{"compound": "tetragonal V2MoAl", "space_group": "P42/mmc, no. 131", "method": "r2SCAN", "density of states within about 0.2 eV of the Fermi level [states/eV per atom]": 1.378}
{"compound": "trigonal NbW3S3Se5", "space_group": "P3m1, no. 156", "method": "LDA", "density of states within about 0.4 eV of the Fermi level [states/eV per atom]": 0.257}
{"compound": "tetragonal Ga7N5P2", "space_group": "I-4m2, no. 119", "system": "uniaxial strain ε = +1% along [001]", "method": "PBEsol", "volume [Å³/atom]": 14}
{"compound": "monoclinic Ti2V4MoWGe4", "space_group": "Cm, no. 8", "method": "BEEF-vdW", "density of states within about 0.4 eV of the Fermi level [states/eV per atom]": 0.716}